First-principles data

At the r²SCAN level, HfN6Nb2TaZr2 in P3m1, no. 156 (2 + 2 superlattice) shows a calculated E_gap of 0.00 eV.